Calculated properties

1. tetragonal CrMoW(100) surface (P4/nmm), 6.1 Å film: HSE12s+SOC calculated band gap 0.0 eV
2. monoclinic O₈Sc₂V₃ (C2/m): DFT-PBEsol net magnetic moment μ 0.4 μB/atom
3. cubic AgF₆I (Fm3̄m), Pt_Ag, 1 in 4: TM (remark: doubtful) net spin magnetic moment per cell 0.340 Bohr magnetons, maximum site-projected spin moment 0.055 Bohr magnetons
4. HfO₄Sn, (001)-oriented slab, about 10 Å thick (on the ordered crystal's own axes), with Se for the outermost O: DFT (r2SCAN) electron affinity χ 6.2 eV
5. LaTiAlGe2 (I-4m2), (100) surface, 4.1 Å film: r²SCAN+SOC electron affinity χ 4.2 eV
6. C₅Ta₄W, (100)-oriented slab, about 14 Å thick ({211} on the underlying cubic axes), with Hf for the outermost Ta: mBEEF work function φ 3.7 eV
7. trigonal CoNi₂Si₃V₃(112̄0) surface (P3m1), 5.6 Å film: hybrid DFT (HSE06) electronic density of states near the Fermi level (within about 0.2 eV) 0.441 states/eV per atom
8. tetragonal Hg₂MgTe₅Zn₂(100) surface (I4̄m2), 8.9 Å film: hybrid DFT (HSE06) ionisation energy 5.5 eV
9. tetragonal LaPd₂Sb₂(100) surface (P4/nmm), 7.0 Å film: DFT (r2SCAN) (remark: doubtful) electronic density of states near the Fermi level (within about 0.2 eV) 0.484 states/eV per atom
10. monoclinic Mo₃W₄(001) surface (C2/m), 15.6 Å film: r²SCAN+SOC (remark: doubtful: it includes the strain energy of another functional's geometry) surface energy per unit area 4.0 J m⁻²
11. tetragonal FePd₈ (I4/mmm), neutral V_Pd (next to 1 Fe and 11 Pd), 27-atom cell: DFT-PBEsol average outward movement of the atoms coordinating the defect site -0.034 Å, maximum displacement of a host atom from its unrelaxed position 0.068 Å
12. AuAg3In8 (Pm-3m), (111) surface, 11.4 Å film: SevenNet-0 (machine-learned potential) surface energy per unit area 0.4 J m⁻²